We ran r²SCAN+rVV10//rev-vdW-DF2 on the reaction SiH3N(CH3)2* → N(CH3)2* + SiH3* on Si-terminated Mo3Si(110) precovered with 3.0 CO per nm² (1.35 nm² cell) (remark: the same calculation in rev-vdW-DF2 missed its lab check on clean surfaces' barriers) and found that its activation barrier from the adsorbed reactant is 1.71 eV, its energy of the transition state relative to the gas-phase reactant is -0.78 eV and its energy of the transition state less that on the clean surface, both relative to the gas is 0.03 eV.
We ran HSE06 on Cd on C's site in C (space group Fd-3m) (charge -1, spin 1/2, about C3v symmetry) and found that its net spin on all the C atoms is 0.88 electrons and its net spin on all the Cd atoms is 0.12 electrons.